First-principles data

In the lab, the (110) surface of GaSb (F-43m) shows an ionisation energy of 4.76 eV (single crystal, (110) face, photoelectric threshold). According to PBE+D3, the (110) surface plane of gallium antimonide-I (4.4 Å film) has an ionization potential of 4.85 eV.
At the GGA-PBE level, the (100) surface plane of ZrHfO4 (space group I-4m2, No. 119) (4.0 Å film) shows an ionization potential of 7.34 eV.
At the PBE+D3 level, a two-dimensional structure of Bi3SbSeTe5 (space group Pm, No. 6) (1 layer) (remark: doubtful) shows an ionization potential of 4.42 eV.
At the PBE+rVV10L level, the (10-10) surface plane of ScInGa2O6 (space group P-3m1, No. 164) (11.5 Å film) shows an ionization potential of 6.40 eV.